First-principles data

ψ-In2Au3 by PBE → atomic volume 22 A^3/atom
NbVO4 (Cmmm), (010) plane strained biaxially by +2% by PBEsol → atomic volume 11 A^3/atom
Ti3NbO8 (C222) by PBE → largest local spin magnetic moment μ_spin 0.107 μ_B
ScCuO2 (R-3m), constrained to the CuInO2 lattice by optB88-vdW → lowest zone-center optical phonon frequency (negative if imaginary) 124.5 cm-1
SnTiSr2O6 (Pmm2) by MACE-MPA-0 (machine-learned potential) → E_form -2.8 eV atom⁻¹
GeSi5N8 (Pm), under +3.38% shear between [001] and [010] by PBE → nearest-neighbor distance averaged over all atoms 1.749 Å, shortest Si–neighbor distance in the first coordination shell 1.724 Å, longest Si–X distance (X = first-shell neighbor) 1.771 Å
Hg2Ti3Zr3 (R32) by rSCAN (remark: doubtful: it includes the strain energy of another functional's geometry) → E_form -0.1 eV atom⁻¹
MoHfTi2C4 (C2/m) by LDA → atomic volume 10 A^3/atom
TiMoS3Se (P3m1) by PBE (remark: doubtful) → density of states N(E) averaged over approximately EF ± 0.2 eV 0.243 states/eV per atom
NbCuKN2 (P-4m2), (100) plane strained biaxially by +1.6% by PET-MAD-S 1.6 (machine-learned potential) → strain energy 1.385 meV atom⁻¹, half-trace of the in-plane stress tensor (compression negative) 0.938 GPa
Mo3WTe8 (Imm2), at a pressure of 6 GPa by r²SCAN (remark: doubtful) → average electron effective mass 0.41 m_e
NbZrHfN3 (I4mm), (001) plane strained biaxially by +3% by PET-MAD-S 1.6 (machine-learned potential) → atomic volume 12 A^3/atom
Li2Co3TaO8 (R-3m), -2% uniaxial strain along [0001] by PBE → harmonic average of the effective mass of holes over crystal directions 2.772 m_e
Zn5S2Se2Te (Imm2) by LDA (remark: doubtful) → harmonic average of the effective mass of holes over crystal directions 0.396 m_e
Sn4S7Se (Pm), -1.5% strain applied along the [100] axis by PBE+D3(BJ) (remark: doubtful) → harmonic average of the effective mass of holes over crystal directions 0.730 m_e
Sn2Pb3Se2Te3 (I4mm), at a pressure of 2 GPa by PBE → cell length a 4.443 Å, unit-cell edge length c 31.45 Å, crystallographic density Dx 7.488 g/cm³, nearest-neighbor distance averaged over all atoms 3.056 Å, shortest Pb–neighbor distance in the first coordination shell 2.970 Å, longest Pb–X distance (X = first-shell neighbor) 3.369 Å